Formula  Space group  Method  Lowest optical phonon frequency at Γ (imaginary shown as negative) [cm-1]
LiTiCoSn  F-43m  r2SCAN  206.8